r²SCAN + T-matrix and Boltzmann transport gives Sb on Ga's site in β-Ga2O3 in C2/m (octahedral Ga site, neutral, 1e20 defects/cm³) (remark: this method missed its lab check) a mode-averaged phonon-defect scattering rate at ν = 1.5 THz of 190 ns⁻¹, a mode-averaged phonon-defect scattering rate at ν = 2 THz of 32 ns⁻¹, a mode-averaged phonon-defect scattering rate at ν = 3 THz of 83 ns⁻¹, a mode-averaged phonon-defect scattering rate at ν = 4 THz of 87 ns⁻¹ and a mode-averaged phonon-defect scattering rate at ν = 6 THz of 71 ns⁻¹.
HSE06 (partly with r²SCAN force constants) + T-matrix and Boltzmann transport predicts that a Ni-on-Sn substitution in rutile stannic oxide (neutral charge state, defect density 1×10²⁰ cm⁻³) (remark: the same calculation in r2SCAN missed its lab check) has a mode-averaged phonon-defect scattering rate at ν = 1.5 THz of 0.56 ns⁻¹, a mode-averaged phonon-defect scattering rate at ν = 2 THz of 1.8 ns⁻¹, a mode-averaged phonon-defect scattering rate at ν = 3 THz of 18 ns⁻¹, a mode-averaged phonon-defect scattering rate at ν = 4 THz of 52 ns⁻¹, a mode-averaged phonon-defect scattering rate at ν = 6 THz of 82 ns⁻¹ and a mode-averaged phonon-defect scattering rate at ν = 8 THz of 78 ns⁻¹.
PBEsol (partly with r²SCAN force constants) + T-matrix and Boltzmann transport predicts that a Pt-on-C substitution in 3C-silicon carbide in F-43m (neutral charge state, defect density 1×10²⁰ cm⁻³) (remark: the same calculation in r2SCAN missed its lab check; from a small supercell, whose images affect the defect strongly) has a mode-averaged phonon-defect scattering rate at ν = 2 THz of 13 ns⁻¹, a mode-averaged phonon-defect scattering rate at ν = 3 THz of 900 ns⁻¹, a mode-averaged phonon-defect scattering rate at ν = 4 THz of 90 ns⁻¹, a mode-averaged phonon-defect scattering rate at ν = 6 THz of 67 ns⁻¹, a mode-averaged phonon-defect scattering rate at ν = 8 THz of 120 ns⁻¹ and a mode-averaged phonon-defect scattering rate at ν = 12 THz of 140 ns⁻¹.
PBEsol (partly with r²SCAN force constants) + T-matrix and Boltzmann transport gives interstitial H in C in Fd-3m (neutral, 1 unpaired electron, 1e20 defects/cm³) (remark: the same calculation in r2SCAN missed its lab check; leaves out scattering by the defect's spin or reorientation; from a small supercell, whose images affect the defect strongly) a mode-averaged phonon-defect scattering rate at ν = 4 THz of 0.069 ns⁻¹, a mode-averaged phonon-defect scattering rate at ν = 6 THz of 0.38 ns⁻¹, a mode-averaged phonon-defect scattering rate at ν = 8 THz of 1.4 ns⁻¹, a mode-averaged phonon-defect scattering rate at ν = 12 THz of 12 ns⁻¹, a mode-averaged phonon-defect scattering rate at ν = 16 THz of 92 ns⁻¹ and a mode-averaged phonon-defect scattering rate at ν = 24 THz of 61 ns⁻¹.
HSE06 (partly with r²SCAN force constants) + T-matrix and Boltzmann transport gives a substitutional Fe impurity in silicon (charge state -1, 1 unpaired electron, free-carrier scattering neglected, defect concentration 1 × 10²⁰ cm⁻³) (remark: the same calculation in r2SCAN missed its lab check on dopants that give free carriers; leaves out scattering by the defect's spin or reorientation; rough, as its electronic state depends on the k-points) a mode-averaged phonon-defect scattering rate at ν = 1 THz of 7.1 ns⁻¹, a mode-averaged phonon-defect scattering rate at ν = 1.5 THz of 150 ns⁻¹, a mode-averaged phonon-defect scattering rate at ν = 2 THz of 610 ns⁻¹, a mode-averaged phonon-defect scattering rate at ν = 3 THz of 140 ns⁻¹, a mode-averaged phonon-defect scattering rate at ν = 4 THz of 160 ns⁻¹ and a mode-averaged phonon-defect scattering rate at ν = 6 THz of 120 ns⁻¹.
r²SCAN + T-matrix and Boltzmann transport gives a Zr-on-In substitution in indium(III) phosphide (q = +1, defect density 1×10²⁰ cm⁻³, without phonon-carrier scattering) (remark: this method missed its lab check on dopants that give free carriers; the defect's scattering is probably a little low) a mode-averaged phonon-defect scattering rate at ν = 0.5 THz of 0.063 ns⁻¹, a mode-averaged phonon-defect scattering rate at ν = 1 THz of 1.5 ns⁻¹, a mode-averaged phonon-defect scattering rate at ν = 1.5 THz of 13 ns⁻¹, a mode-averaged phonon-defect scattering rate at ν = 2 THz of 34 ns⁻¹ and a mode-averaged phonon-defect scattering rate at ν = 3 THz of 46 ns⁻¹.
r²SCAN + T-matrix and Boltzmann transport predicts that Re on Ga's site in zinc-blende GaAs in F-43m (neutral, 1e20 defects/cm³) (remark: this method missed its lab check) has a mode-averaged phonon-defect scattering rate at ν = 0.5 THz of 0.034 ns⁻¹, a mode-averaged phonon-defect scattering rate at ν = 1 THz of 0.60 ns⁻¹, a mode-averaged phonon-defect scattering rate at ν = 1.5 THz of 4.7 ns⁻¹, a mode-averaged phonon-defect scattering rate at ν = 2 THz of 21 ns⁻¹, a mode-averaged phonon-defect scattering rate at ν = 3 THz of 17 ns⁻¹ and a mode-averaged phonon-defect scattering rate at ν = 4 THz of 14 ns⁻¹.
r²SCAN + T-matrix and Boltzmann transport predicts that interstitial Mg in boron nitride in F-43m (q = +2, defect density 1×10²⁰ cm⁻³, without phonon-carrier scattering) (remark: this method missed its lab check on dopants that give free carriers; the defect's scattering is probably a little low) has a mode-averaged phonon-defect scattering rate at ν = 3 THz of 1.1 ns⁻¹, a mode-averaged phonon-defect scattering rate at ν = 4 THz of 4.1 ns⁻¹, a mode-averaged phonon-defect scattering rate at ν = 6 THz of 37 ns⁻¹, a mode-averaged phonon-defect scattering rate at ν = 8 THz of 290 ns⁻¹, a mode-averaged phonon-defect scattering rate at ν = 12 THz of 340 ns⁻¹ and a mode-averaged phonon-defect scattering rate at ν = 16 THz of 160 ns⁻¹.
r²SCAN + T-matrix and Boltzmann transport gives a Fe-on-Ga substitution in gallium(III) nitride (charge state +1, 4 unpaired electrons, free-carrier scattering neglected, defect concentration 1 × 10²⁰ cm⁻³) (remark: this method missed its lab check on dopants that give free carriers; the defect's scattering is probably a little low; leaves out scattering by the defect's spin or reorientation; sensitive to a small gap between the defect's levels) a mode-averaged phonon-defect scattering rate at ν = 1 THz of 0.17 ns⁻¹, a mode-averaged phonon-defect scattering rate at ν = 1.5 THz of 0.88 ns⁻¹, a mode-averaged phonon-defect scattering rate at ν = 2 THz of 2.8 ns⁻¹, a mode-averaged phonon-defect scattering rate at ν = 3 THz of 13 ns⁻¹, a mode-averaged phonon-defect scattering rate at ν = 4 THz of 24 ns⁻¹ and a mode-averaged phonon-defect scattering rate at ν = 6 THz of 37 ns⁻¹.
PBEsol (partly with r²SCAN force constants) + T-matrix and Boltzmann transport gives B on Zr's site in monoclinic ZrO2 in P21/c (charge -1, B relaxed off the site, like an interstitial beside a vacancy, no free-carrier scattering, 1e20 defects/cm³) (remark: the same calculation in r2SCAN missed its lab check on dopants that give free carriers; the defect's scattering is probably a little low; the host's anharmonic force constants fit less well than usual) a mode-averaged phonon-defect scattering rate at ν = 1.5 THz of 8.2 ns⁻¹, a mode-averaged phonon-defect scattering rate at ν = 2 THz of 28 ns⁻¹, a mode-averaged phonon-defect scattering rate at ν = 3 THz of 110 ns⁻¹, a mode-averaged phonon-defect scattering rate at ν = 4 THz of 140 ns⁻¹, a mode-averaged phonon-defect scattering rate at ν = 6 THz of 170 ns⁻¹ and a mode-averaged phonon-defect scattering rate at ν = 8 THz of 190 ns⁻¹.
r²SCAN + T-matrix and Boltzmann transport gives interstitial P in c-boron arsenide (q = -1, defect density 1×10²⁰ cm⁻³, without phonon-carrier scattering) (remark: this method missed its lab check on dopants that give free carriers) a mode-averaged phonon-defect scattering rate at ν = 1.5 THz of 0.41 ns⁻¹, a mode-averaged phonon-defect scattering rate at ν = 2 THz of 1.6 ns⁻¹, a mode-averaged phonon-defect scattering rate at ν = 3 THz of 19 ns⁻¹, a mode-averaged phonon-defect scattering rate at ν = 4 THz of 110 ns⁻¹, a mode-averaged phonon-defect scattering rate at ν = 6 THz of 80 ns⁻¹ and a mode-averaged phonon-defect scattering rate at ν = 8 THz of 79 ns⁻¹.
PBEsol (partly with r²SCAN force constants) + T-matrix and Boltzmann transport gives interstitial N in corundum (aluminium oxide) (q = -3, defect density 1×10²⁰ cm⁻³, without phonon-carrier scattering) (remark: the same calculation in r2SCAN missed its lab check on dopants that give free carriers; the defect's scattering is probably a little low) a mode-averaged phonon-defect scattering rate at ν = 2 THz of 0.94 ns⁻¹, a mode-averaged phonon-defect scattering rate at ν = 3 THz of 6.0 ns⁻¹, a mode-averaged phonon-defect scattering rate at ν = 4 THz of 36 ns⁻¹, a mode-averaged phonon-defect scattering rate at ν = 6 THz of 270 ns⁻¹, a mode-averaged phonon-defect scattering rate at ν = 8 THz of 230 ns⁻¹ and a mode-averaged phonon-defect scattering rate at ν = 12 THz of 260 ns⁻¹.
HSE06 (partly with r²SCAN force constants) + T-matrix and Boltzmann transport gives Be on Si's site in β-Si3N4 in P63/m (charge -2, no free-carrier scattering, 1e20 defects/cm³) (remark: the same calculation in r2SCAN missed its lab check on dopants that give free carriers; the defect's scattering is probably a little low; the change in the bonds probably reaches beyond the atoms calculated; this method makes the pure crystal's conductivity far too high) a mode-averaged phonon-defect scattering rate at ν = 2 THz of 0.13 ns⁻¹, a mode-averaged phonon-defect scattering rate at ν = 3 THz of 0.95 ns⁻¹, a mode-averaged phonon-defect scattering rate at ν = 4 THz of 1.5 ns⁻¹, a mode-averaged phonon-defect scattering rate at ν = 6 THz of 12 ns⁻¹, a mode-averaged phonon-defect scattering rate at ν = 8 THz of 41 ns⁻¹ and a mode-averaged phonon-defect scattering rate at ν = 12 THz of 67 ns⁻¹.
r²SCAN + T-matrix and Boltzmann transport predicts that a C-on-Zn substitution in zinc(II) oxide (1E20 defects/cm3 of charge +2, C relaxes away from the ideal site, phonon scattering by carriers not included) (remark: this method missed its lab check on dopants that give free carriers; the defect's scattering is probably a little low; the longest shear waves are probably too slow; rough, as an atom is too loosely held to be harmonic) has a mode-averaged phonon-defect scattering rate at ν = 0.5 THz of 0.47 ns⁻¹ and a mode-averaged phonon-defect scattering rate at ν = 1 THz of 16 ns⁻¹.
PBEsol (partly with r²SCAN force constants) + T-matrix and Boltzmann transport predicts that an Y-on-Al substitution in zinc-blende aluminium phosphide in F-43m (neutral charge state, defect density 1×10²⁰ cm⁻³) (remark: the same calculation in r2SCAN missed its lab check; from a small supercell, whose images affect the defect strongly) has a mode-averaged phonon-defect scattering rate at ν = 1 THz of 1.3 ns⁻¹, a mode-averaged phonon-defect scattering rate at ν = 1.5 THz of 39 ns⁻¹, a mode-averaged phonon-defect scattering rate at ν = 2 THz of 300 ns⁻¹, a mode-averaged phonon-defect scattering rate at ν = 3 THz of 97 ns⁻¹, a mode-averaged phonon-defect scattering rate at ν = 4 THz of 77 ns⁻¹ and a mode-averaged phonon-defect scattering rate at ν = 6 THz of 53 ns⁻¹.
HSE06 (partly with r²SCAN force constants) + T-matrix and Boltzmann transport predicts that an In-on-Al substitution in aluminum nitride (neutral charge state, defect density 1×10²⁰ cm⁻³) (remark: the same calculation in r2SCAN missed its lab check) has a mode-averaged phonon-defect scattering rate at ν = 2 THz of 2.4 ns⁻¹, a mode-averaged phonon-defect scattering rate at ν = 3 THz of 39 ns⁻¹, a mode-averaged phonon-defect scattering rate at ν = 4 THz of 500 ns⁻¹, a mode-averaged phonon-defect scattering rate at ν = 6 THz of 84 ns⁻¹, a mode-averaged phonon-defect scattering rate at ν = 8 THz of 69 ns⁻¹ and a mode-averaged phonon-defect scattering rate at ν = 12 THz of 72 ns⁻¹.
HSE06 (partly with r²SCAN force constants) + T-matrix and Boltzmann transport predicts that a Ga-on-In substitution in bixbyite indium sesquioxide in Ia-3 (In site with S6 symmetry, neutral charge state, defect concentration 1 × 10²⁰ cm⁻³) (remark: the same calculation in r2SCAN missed its lab check) has a mode-averaged phonon-defect scattering rate at ν = 0.5 THz of 0.0043 ns⁻¹, a mode-averaged phonon-defect scattering rate at ν = 1 THz of 0.072 ns⁻¹, a mode-averaged phonon-defect scattering rate at ν = 1.5 THz of 0.40 ns⁻¹, a mode-averaged phonon-defect scattering rate at ν = 2 THz of 1.5 ns⁻¹, a mode-averaged phonon-defect scattering rate at ν = 3 THz of 15 ns⁻¹ and a mode-averaged phonon-defect scattering rate at ν = 4 THz of 21 ns⁻¹.
HSE06 (partly with r²SCAN force constants) + T-matrix and Boltzmann transport predicts that an As-on-Ga substitution in gallium(III) phosphide (neutral charge state, defect density 1×10²⁰ cm⁻³) (remark: the same calculation in r2SCAN missed its lab check; from a small supercell, whose images affect the defect strongly; the force constants are rough) has a mode-averaged phonon-defect scattering rate at ν = 0.5 THz of 0.30 ns⁻¹, a mode-averaged phonon-defect scattering rate at ν = 1 THz of 7.6 ns⁻¹, a mode-averaged phonon-defect scattering rate at ν = 1.5 THz of 110 ns⁻¹, a mode-averaged phonon-defect scattering rate at ν = 2 THz of 300 ns⁻¹ and a mode-averaged phonon-defect scattering rate at ν = 3 THz of 75 ns⁻¹.
HSE06 (partly with r²SCAN force constants) + T-matrix and Boltzmann transport gives B on As's site in zinc-blende AlAs in F-43m (charge -2, no free-carrier scattering, 1e20 defects/cm³) (remark: the same calculation in r2SCAN missed its lab check on dopants that give free carriers; the defect's scattering is probably a little low) a mode-averaged phonon-defect scattering rate at ν = 0.5 THz of 0.014 ns⁻¹, a mode-averaged phonon-defect scattering rate at ν = 1 THz of 0.25 ns⁻¹, a mode-averaged phonon-defect scattering rate at ν = 1.5 THz of 1.3 ns⁻¹, a mode-averaged phonon-defect scattering rate at ν = 2 THz of 4.3 ns⁻¹, a mode-averaged phonon-defect scattering rate at ν = 3 THz of 40 ns⁻¹ and a mode-averaged phonon-defect scattering rate at ν = 4 THz of 78 ns⁻¹.
r²SCAN + T-matrix and Boltzmann transport predicts that interstitial As in magnesia (q = +3, defect density 1×10²⁰ cm⁻³, without phonon-carrier scattering) (remark: this method missed its lab check on dopants that give free carriers; the defect's scattering is probably a little low) has a mode-averaged phonon-defect scattering rate at ν = 2 THz of 30 ns⁻¹, a mode-averaged phonon-defect scattering rate at ν = 3 THz of 190 ns⁻¹, a mode-averaged phonon-defect scattering rate at ν = 4 THz of 430 ns⁻¹, a mode-averaged phonon-defect scattering rate at ν = 6 THz of 410 ns⁻¹, a mode-averaged phonon-defect scattering rate at ν = 8 THz of 310 ns⁻¹ and a mode-averaged phonon-defect scattering rate at ν = 12 THz of 360 ns⁻¹.
r²SCAN + T-matrix and Boltzmann transport gives a Co-on-In substitution in indium gallium zinc oxide in R3m (ordered model, charge q = 0, n_def = 1×10²⁰ cm⁻³) (remark: this method missed its lab check; the real, disordered material conducts heat much less well) a mode-averaged phonon-defect scattering rate at ν = 0.5 THz of 0.0085 ns⁻¹, a mode-averaged phonon-defect scattering rate at ν = 1 THz of 0.14 ns⁻¹, a mode-averaged phonon-defect scattering rate at ν = 1.5 THz of 0.72 ns⁻¹, a mode-averaged phonon-defect scattering rate at ν = 2 THz of 1.9 ns⁻¹, a mode-averaged phonon-defect scattering rate at ν = 3 THz of 28 ns⁻¹ and a mode-averaged phonon-defect scattering rate at ν = 4 THz of 34 ns⁻¹.
PBEsol (partly with r²SCAN force constants) + T-matrix and Boltzmann transport gives Bi on Si's site in zinc-blende GeSi in F-43m (ordered model, charge +1, no free-carrier scattering, 1e20 defects/cm³) (remark: the same calculation in r2SCAN missed its lab check on dopants that give free carriers; from a small supercell, whose images affect the defect strongly; the real, disordered material conducts heat much less well) a mode-averaged phonon-defect scattering rate at ν = 0.5 THz of 0.092 ns⁻¹, a mode-averaged phonon-defect scattering rate at ν = 1 THz of 3.2 ns⁻¹, a mode-averaged phonon-defect scattering rate at ν = 1.5 THz of 260 ns⁻¹, a mode-averaged phonon-defect scattering rate at ν = 2 THz of 48 ns⁻¹, a mode-averaged phonon-defect scattering rate at ν = 3 THz of 44 ns⁻¹ and a mode-averaged phonon-defect scattering rate at ν = 4 THz of 49 ns⁻¹.
r²SCAN + T-matrix and Boltzmann transport predicts that Pd on Ge's site in diamond-cubic Ge in Fd-3m (neutral, 1e20 defects/cm³) (remark: this method missed its lab check; the change in the bonds probably reaches beyond the atoms calculated; rough, as its electronic state depends on the k-points; rough, as an atom is too loosely held to be harmonic; rough, as its distortion may be an artifact of one k-point) has a mode-averaged phonon-defect scattering rate at ν = 0.5 THz of 16 ns⁻¹, a mode-averaged phonon-defect scattering rate at ν = 1 THz of 290 ns⁻¹, a mode-averaged phonon-defect scattering rate at ν = 1.5 THz of 34 ns⁻¹, a mode-averaged phonon-defect scattering rate at ν = 2 THz of 72 ns⁻¹, a mode-averaged phonon-defect scattering rate at ν = 3 THz of 81 ns⁻¹ and a mode-averaged phonon-defect scattering rate at ν = 4 THz of 19 ns⁻¹.
HSE06 (partly with r²SCAN force constants) + T-matrix and Boltzmann transport gives a Mg-on-In substitution in indium(III) nitride (q = -1, defect density 1×10²⁰ cm⁻³, without phonon-carrier scattering) (remark: the same calculation in r2SCAN missed its lab check on dopants that give free carriers; the defect's scattering is probably a little low) a mode-averaged phonon-defect scattering rate at ν = 0.5 THz of 0.013 ns⁻¹, a mode-averaged phonon-defect scattering rate at ν = 1 THz of 0.20 ns⁻¹, a mode-averaged phonon-defect scattering rate at ν = 1.5 THz of 0.96 ns⁻¹, a mode-averaged phonon-defect scattering rate at ν = 2 THz of 2.9 ns⁻¹, a mode-averaged phonon-defect scattering rate at ν = 3 THz of 27 ns⁻¹ and a mode-averaged phonon-defect scattering rate at ν = 4 THz of 52 ns⁻¹.